{"compound": "tetragonal HfFeAuSi2", "space_group": "No. 119", "method": "PET-OMat-S (machine-learned potential)", "volume [Å³/atom]": 15.3}
{"compound": "monoclinic Ba2LaCu5S6", "space_group": "No. 12", "system": "N atom occupying a S lattice site (N_{S}) (3-fold site), substituted fraction x = 1/12", "method": "r²SCAN", "net spin moment of the cell [μB]": 1, "largest spin moment on one atom [μB]": 0.181}
{"compound": "orthorhombic RhNi4CuAl6", "space_group": "No. 38", "system": "neutral Ni-on-Al antisite (Ni_{Al}) (next to 6 Al, 6 Ni and 2 Rh), relative to the pure elements, supercell of 24 atoms", "method": "r²SCAN+rVV10", "formation energy [eV]": 1.40}
{"compound": "triclinic BiSb7O12", "space_group": "No. 1", "method": "HSE", "calculated band gap [eV]": 3.14}
{"compound": "Pb2STe", "space_group": "Pmc21", "method": "r²SCAN", "lattice constant a [Å]": 4.346, "lattice constant b [Å]": 7.278, "lattice constant c [Å]": 8.317}
{"compound": "rhombohedral GaAl6PAs6", "space_group": "No. 160", "system": "neutral Al monovacancy (V_{Al}) (site 3 of 6), relative to the pure elements, supercell of 42 atoms", "method": "OFR2", "remark": "doubtful: it includes the strain energy of another functional's geometry", "formation energy [eV]": 4.28}
{"compound": "In3Ga2Al3As8", "space_group": "P222", "system": "Mg substituting for In (site 2 of 3), 1 in 6", "method": "HSE", "calculated widest gap near the Fermi level [eV]": 1.395, "calculated gap between filled and empty levels [eV]": 0.000}
{"compound": "orthorhombic Mg2LaTaN4", "space_group": "No. 31", "system": "P atom occupying a N lattice site (P_{N}) (site 1 of 3), substituted fraction x = 1/16", "method": "GGA-PBEsol", "substitution energy [eV]": 1.34}
{"compound": "monoclinic Li2US3", "space_group": "No. 12", "system": "neutral interstitial S (S_{i}), relative to the pure elements, supercell of 36 atoms", "method": "GGA-PBEsol", "formation energy [eV]": 0.76}
{"compound": "CaCu6Sb4", "space_group": "P3", "system": "neutral Cu vacancy (7-fold site), 33-atom cell", "method": "r²SCAN", "mean outward shift of the defect site's first shell of neighbours [Å]": -0.056, "largest shift of a host atom [Å]": 0.226}
{"compound": "(10-10) C14 Mg2Lu surface", "space_group": "No. 194", "system": "5.1 Å thin film", "method": "HSE", "work function [eV]": 3.49}
{"compound": "(010) orthorhombic Cd2HgS2Se surface", "space_group": "No. 44", "system": "8.4 Å thin film", "method": "GGA-PBEsol", "calculated band gap [eV]": 1.05}
{"compound": "cubic YIn3N4", "space_group": "No. 221", "system": "neutral N monovacancy (V_{N}) (next to 6 In), periodic cell with 32 atoms", "method": "r²SCAN", "density of states within about 0.4 eV of the Fermi level [states/eV per atom]": 0.162}
{"compound": "(10-10) O3-LiMoO2 surface", "system": "8.0 Å thin film", "method": "GGA-PBEsol", "surface energy [J/m2]": 1.84}
{"compound": "D022 Pd3In", "system": "Tl atom occupying an In lattice site (Tl_{In}), substituted fraction x = 1/8", "method": "MGGAC", "density of states within about 0.4 eV of the Fermi level [states/eV per atom]": 0.458}
{"compound": "rhombohedral La8As3Se5", "space_group": "No. 166", "system": "I atom occupying a Se lattice site (I_{Se}) (site 1 of 3), substituted fraction x = 1/10", "method": "HSE", "substitution energy [eV]": 2.19}
{"compound": "monoclinic ordered Hg0.5Zn0.5S0.75Te0.25", "space_group": "No. 6", "system": "Sb atom occupying a S lattice site (Sb_{S}) (site 3 of 6), substituted fraction x = 1/12", "method": "LDA+U", "calculated gap between filled and empty levels [eV]": 0.000}
{"compound": "CaYZn4", "space_group": "Immm", "method": "PET-OMat-S (machine-learned potential)", "shear modulus (Hill average) [GPa]": 24.19, "Young's modulus (Hill average) [GPa]": 62.64, "Poisson's ratio (Hill average)": 0.295, "longitudinal speed of sound in a polycrystal [km/s]": 4.022, "transverse speed of sound in a polycrystal [km/s]": 2.169, "elastic Debye temperature [K]": 261.2}
{"compound": "(100) monoclinic CaAlSiN3 surface", "space_group": "No. 4", "system": "14.7 Å thin film", "method": "optB86b-vdW", "ionization potential [eV]": 3.88}
{"compound": "Mn5Co3", "space_group": "Cmmm", "system": "neutral Mn vacancy (site 2 of 3), 32-atom cell, Co-rich", "method": "GGA-PBEsol", "remark": "doubtful: the cells may be in different spin or electronic states, so their differences needn't come from the stated change", "formation energy [eV]": 1.11}
{"compound": "orthorhombic Pd3Cu5", "space_group": "No. 65", "method": "GGA-PBEsol", "density of states within about 0.4 eV of the Fermi level [states/eV per atom]": 0.551}
{"compound": "monoclinic SrSb2O6", "space_group": "No. 12", "method": "vdW-DF2", "electron effective mass [m_e]": 0.32}
{"compound": "(0001) rhombohedral TiZn6 surface", "space_group": "No. 166", "system": "20.7 Å thin film", "method": "HSE", "density of states within about 0.2 eV of the Fermi level [states/eV per atom]": 0.352}
{"compound": "monoclinic AgGeAsO5", "space_group": "No. 15", "system": "neutral Ge monovacancy (V_{Ge}), relative to the pure elements, supercell of 32 atoms", "method": "SevenNet-0 (machine-learned potential)", "formation energy [eV]": 6.98}
{"compound": "rhombohedral FeNi6", "space_group": "No. 148", "method": "r²SCAN+rVV10", "magnetic moment [μB/atom]": 1.04}
{"compound": "YbHg2", "system": "(11-20) film, about 10 Å thick", "method": "GGA-PBEsol", "lattice constant a [Å]": 3.391, "lattice constant b [Å]": 8.453, "mean distance to the nearest neighbour [Å]": 2.969, "height between the outermost atoms [Å]": 7.687}
{"compound": "D022 TaAl3", "system": "In atom occupying an Al lattice site (In_{Al}) (site 2 of 2), substituted fraction x = 1/27", "method": "BLYP", "density of states within about 0.4 eV of the Fermi level [states/eV per atom]": 0.184}
{"compound": "(110) tetragonal ordered Hf0.25Zr0.25Ti0.5N surface", "space_group": "No. 99", "system": "4.4 Å thin film", "method": "DFT-LDA", "remark": "doubtful: it includes the strain energy of another functional's geometry", "surface energy [J/m2]": 1.93}
{"compound": "(110) CsCl-type RhGa surface", "system": "4.2 Å thin film", "method": "GGA-PBEsol", "surface energy [J/m2]": 1.72}
{"compound": "cation-ordered wurtzite Zn3WN4", "system": "Au atom occupying a Zn lattice site (Au_{Zn}) (site 2 of 2), substituted fraction x = 1/12", "method": "HSE", "lattice constant a [Å]": 6.529, "lattice constant b [Å]": 5.698, "lattice constant c [Å]": 5.377, "mean distance from the doped site to its 4 nearest neighbours [Å]": 2.247, "change in volume per atom [%]": 1.691}
{"compound": "orthorhombic Mg3Sn5O8", "space_group": "No. 35", "system": "2D sheet, 1L", "method": "rev-vdW-DF2", "formation energy [eV/atom]": -1.74}
{"compound": "(10-11) rhombohedral VW8Mo4 surface", "space_group": "No. 166", "system": "11.4 Å thin film", "method": "r²SCAN", "mean distance to the nearest neighbour [Å]": 2.615, "distance between the film's outermost nuclei [Å]": 10.72, "shortest distance between two atoms [Å]": 2.477}